{"formula": "GaAs(110) surface without adsorbates", "case": "recoil ejection of As from the surface, individual trajectory of arsenic recoiling perpendicularly outward from the very top of the slab, initial kinetic energy 7.916 eV, 3 As–Ga bonds to the surface, 0 K, 1.35 nm² cell", "xc": "r2SCAN molecular dynamics", "ΔE_pot(t = 152.2 fs) [eV]": 6.47, "ΔE_pot(t = 206.05 fs) [eV]": 6.70}
{"formula": "amorphous multicomponent oxide with In, Ga and Zn cations in a mole ratio of 3:1:2", "case": "O atom (bonded to 2 In, 1 Ga and 1 Zn; 2.92 Å from the defect) at interstitial H (charge -1; as a hydroxyl; nearest metals In at 2.7 Å, In at 2.8 Å, In at 2.8 Å, Ga at 2.9 Å and Zn at 3.3 Å)", "xc": "HSE06 on r2SCAN geometries", "remark": "such values missed their lab check; a learned potential made the glass; it may ionize in a larger cell; metals trap two of the electrons, and in HSE06 such forms are almost never as stable as charge +1", "¹⁷O quadrupolar coupling constant C_Q [MHz]": -2.61}